Simulation summary

With rev-vdW-DF2, we obtain for SiH(CH₃)₃ on Si-precovered Ru(0001) (11.8 Si/nm²) (simulation cell of 1.02 nm² in the surface plane) (remark: the surface itself rearranges; the layer rearranges into a lower form than its reference) a length of the C–Si bond in the adsorbed state of 1.88 Å and a length of the Si–H bond in the adsorbed state of 1.53 Å.